Simulation summary

H2S on Si(111) whose top Si atoms each carry one OH, adsorbed as the whole molecule, 0.87 per square nanometre; RPA+rSE@PBEsol//r2SCAN+rVV10 (remark: not checked against measurements; an idealized termination); adsorption energy (negative if bound): -0.42 eV
cyclo[CH(CH3)CH2CH2CH2CH2] adsorbed on Al/Sc-terminated Al3Sc(111); r2SCAN+rVV10//rev-vdW-DF2 (remark: the same calculation in rev-vdW-DF2 missed its lab check); adsorption energy (negative if bound): -0.53 eV; formation energy (against CH4(g) and H2(g)): 4.02 eV